Calculated properties

orthorhombic Sc2IrPt [No. 65]; optPBE-vdW; density of states within about 0.4 eV of the Fermi energy 0.540 states/eV per atom
tetragonal V4Cr3Ir [No. 123], substitutional zirconium on the vanadium site, 1 of 16 replaced; OFR2; density of states within about 0.4 eV of the Fermi energy 0.641 states/eV per atom
Y5ZrSb6 [C2/m], neutral Sb vacancy (site 2 of 2), 36-atom cell; MGGAC; density of states within about 0.4 eV of the Fermi energy 0.314 states/eV per atom
hexagonal Zr4C2SiSn [No. 187]; r²SCAN; density of states within about 0.4 eV of the Fermi energy 0.355 states/eV per atom
hexagonal TaNiSi [No. 189]; optB88-vdW; density of states within about 0.4 eV of the Fermi energy 0.676 states/eV per atom
Mn2Ga [I4/mmm]; WC; density of states within about 0.4 eV of the Fermi energy 0.935 states/eV per atom
tetragonal Zr2MoSi2 [No. 127]; HISS; density of states within about 0.4 eV of the Fermi energy 0.259 states/eV per atom
cubic Sc4Os7Ge6 [No. 229], substitutional tantalum on the scandium site, 1 of 8 replaced; r²SCAN; density of states within about 0.4 eV of the Fermi energy 0.629 states/eV per atom
FeCu4S4 [I-42m], Mn substituting for Fe, 1 in 4; r²SCAN; density of states within about 0.4 eV of the Fermi energy 0.369 states/eV per atom; spin polarisation near the Fermi level 64.31 %; net spin magnetization integrated over the cell 15 μ_B; max. atomic spin moment ms 3.600 μ_B
hexagonal Ti3ZnC2 [No. 194], neutral carbon vacancy defect, 48-atom simulation cell; HSE; density of states within about 0.4 eV of the Fermi energy 0.330 states/eV per atom
orthorhombic Ag2Cu2Pd [No. 38]; r²SCAN; density of states within about 0.4 eV of the Fermi energy 0.286 states/eV per atom; enthalpy of mixing ΔH_mix from the I4/mmm end members Ag2Cu3 and Ag2Pd3 -53.54 meV/atom
BaPtGaSn2 [I4mm]; GGA-PBEsol; density of states within about 0.4 eV of the Fermi energy 0.360 states/eV per atom
rhombohedral FeGa [No. 166]; r²SCAN; density of states within about 0.4 eV of the Fermi energy 0.448 states/eV per atom; spin polarisation near the Fermi level -56.86 %; max. atomic spin moment ms 2.713 μ_B
hexagonal Mn5Ni [No. 189], substitutional aluminum on the nickel site, doped with 25% aluminum; EV93; density of states within about 0.4 eV of the Fermi energy 1.235 states/eV per atom
trigonal Zr3NbGa2C2 [No. 156], neutral gallium vacancy defect (next to 6 Ga, 3 Nb and 3 Zr), 32-atom simulation cell; GGA-PBEsol; density of states within about 0.4 eV of the Fermi energy 0.476 states/eV per atom
tetragonal FeCo2S4 [No. 141], neutral cobalt vacancy defect, 28-atom simulation cell; r²SCAN+rVV10; density of states within about 0.4 eV of the Fermi energy 0.657 states/eV per atom
hexagonal Zr4InGeN2 [No. 187], neutral nitrogen vacancy defect, 32-atom simulation cell; GGA-PBEsol; density of states within about 0.4 eV of the Fermi energy 0.500 states/eV per atom
RuSn2 [I4/mcm]; GGA-PBEsol; density of states within about 0.4 eV of the Fermi energy 0.667 states/eV per atom
rhombohedral PdNi2Sn4 [No. 166], neutral tin-on-palladium antisite, 28-atom simulation cell; HSE; density of states within about 0.4 eV of the Fermi energy 0.292 states/eV per atom
rhombohedral Zr8C5N3 [No. 166], substitutional oxygen on the nitrogen site, 1 of 6 replaced; GGA-PBEsol; density of states within about 0.4 eV of the Fermi energy 0.248 states/eV per atom
BaPd3Ga4 [P4/mmm], Au substituting for Pd (8-fold site), 8.33% Au; r²SCAN+D3(BJ)-ATM; density of states within about 0.4 eV of the Fermi energy 0.416 states/eV per atom
orthorhombic Sr5Pd2In [No. 69], substitutional calcium on the strontium site (3-fold site), 1 of 20 replaced; r²SCAN+SOC; density of states within about 0.4 eV of the Fermi energy 0.505 states/eV per atom
C15 YbIr2; GGA-PBEsol (remark: doubtful: two programs disagree under PBEsol); density of states within about 0.4 eV of the Fermi energy 4.447 states/eV per atom
tetragonal Nb3Si2 [No. 127], substitutional silver on the silicon site, 1 of 12 replaced; HSE03; density of states within about 0.4 eV of the Fermi energy 0.427 states/eV per atom
monoclinic Ti3TaAl4 [No. 12]; rev-vdW-DF2; density of states within about 0.4 eV of the Fermi energy 0.769 states/eV per atom
YCuSi [P63/mmc], Sc substituting for Y, 1 in 8; r²SCAN; density of states within about 0.4 eV of the Fermi energy 0.411 states/eV per atom
tetragonal SrMg2InGe [No. 107], substitutional lead on the magnesium site, 1 of 10 replaced; r²SCAN+SOC; density of states within about 0.4 eV of the Fermi energy 0.324 states/eV per atom
hexagonal MoNi5 [No. 189], substitutional tungsten on the molybdenum site, 1 of 6 replaced; OFR2; density of states within about 0.4 eV of the Fermi energy 1.132 states/eV per atom
HfNb2P [Cmcm], Ti substituting for Hf, 1 in 6; MS-PBEl; density of states within about 0.4 eV of the Fermi energy 0.514 states/eV per atom
hexagonal Hf5Ge3 [No. 193], substitutional beryllium on the germanium site, 1 of 12 replaced; r²SCAN; density of states within about 0.4 eV of the Fermi energy 0.451 states/eV per atom
BaPdSb2 [P21/m]; HSE; density of states within about 0.4 eV of the Fermi energy 0.313 states/eV per atom
tetragonal BaPd2SnSb [No. 129], neutral antimony vacancy defect, 30-atom simulation cell; HISS; density of states within about 0.4 eV of the Fermi energy 0.376 states/eV per atom